First-principles data

Calculations on orthorhombic Ge₃Si₂ (Imm2) with DFT (r2SCAN) yield a V/N of 21.6 Å³ per atom.

Calculations on a Si-for-B substitution (site 2 of 4) in orthorhombic B₃P₂As (Pmm2) (1 in 12) with hybrid DFT (HSE06) (remark: doubtful: it includes the strain energy of another functional's geometry) yield a substitution energy of 2.56 eV.